{"compound": "Ca2Sc2Sn2O", "space_group": "I4/mmm", "method": "r2SCAN meta-GGA", "resistivity times mean free path along worst axis [×10⁻¹⁶ Ω m²]": 175}
{"compound": "La2NiSe", "space_group": "Cmcm", "method": "r2SCAN+rVV10", "resistivity times mean free path along worst axis [×10⁻¹⁶ Ω m²]": 78.2}
{"compound": "RhZnGa", "space_group": "Pmmm, no. 47", "method": "r2SCAN meta-GGA", "resistivity times mean free path along worst axis [×10⁻¹⁶ Ω m²]": 15.1}
{"compound": "CaC₁₂", "space_group": "P6/mmm, no. 191", "method": "r2SCAN+rVV10", "resistivity times mean free path along worst axis [×10⁻¹⁶ Ω m²]": 49.2}
{"compound": "DyPdGa₂", "space_group": "Cmcm, no. 63", "method": "r2SCAN meta-GGA", "resistivity times mean free path along worst axis [×10⁻¹⁶ Ω m²]": 17.0}
{"compound": "Y3Mg4Rh4", "space_group": "Immm", "method": "r2SCAN meta-GGA", "resistivity times mean free path along worst axis [×10⁻¹⁶ Ω m²]": 28.2}
{"compound": "Sr₃CuIn₃", "space_group": "C2/m, no. 12", "method": "r2SCAN meta-GGA", "resistivity times mean free path along worst axis [×10⁻¹⁶ Ω m²]": 71.2}
{"compound": "Y₆BiAs₃Se₂", "space_group": "C2/m, no. 12", "method": "r2SCAN+rVV10", "resistivity times mean free path along worst axis [×10⁻¹⁶ Ω m²]": 26.6}
{"compound": "Mg2InBi2", "space_group": "P4/mbm", "method": "r2SCAN+rVV10", "resistivity times mean free path along worst axis [×10⁻¹⁶ Ω m²]": 33.0}
{"compound": "SrZrSb2", "space_group": "R3m", "method": "r2SCAN+rVV10", "resistivity times mean free path along worst axis [×10⁻¹⁶ Ω m²]": 62.9}
{"compound": "La₂Zn₇Ga", "space_group": "P4̄m2, no. 115", "method": "r2SCAN meta-GGA", "resistivity times mean free path along worst axis [×10⁻¹⁶ Ω m²]": 21.0}
{"compound": "Sc5Nb", "space_group": "Cmmm", "method": "r2SCAN meta-GGA", "resistivity times mean free path along worst axis [×10⁻¹⁶ Ω m²]": 26.4, "spin polarisation of current [%]": -1}